DFT results

cubic GeOsW (F-43m, no. 216) by PBE => energy of formation 0.06 eV per atom